Q: What does GAM give for orthorhombic ScCoIr$_2$B$_2$ in Cccm (+2% (010) biaxial strain)?
A: The calculated band gap is 0.00 eV.

Q: What does HLE16 give for orthorhombic Rb$_2$TeS$_2$ in Cmc2$_1$?
A: The calculated band gap is 1.60 eV.

Task: estimate the HSE06 result for SSeSr₆Te₄ in C2/m.
Answer: calculated band gap 2.48 eV

Q: What does r2SCAN give for rhombohedral Al$_3$BP$_4$ in R3m (in the Al$_3$BAs$_4$ lattice)?
A: The calculated band gap is 1.11 eV.

Q: What does HSE06 give for SnPbSi2O8 in Cmmm?
A: The calculated band gap is 2.73 eV.

Task: estimate the HSE06 result for orthorhombic ScAlSn in Cmcm.
Answer: calculated band gap 0.00 eV

Q: What does M11 give for orthorhombic BaCaCdAs$_2$ in Cmc2$_1$ (in the BaCaCdSb$_2$ lattice)?
A: The calculated band gap is 4.92 eV.

Q: What does r2SCAN give for tetragonal HfNi$_4$Al$_3$ in P4/mmm?
A: The calculated band gap is 0.00 eV.